At the r²SCAN level, the GaAs (110)–Ag interface shows an interfacial energy γ of 0.904 J m⁻².

According to r²SCAN, Cu on AlSb(110) has an interfacial energy γ of 0.855 J m⁻².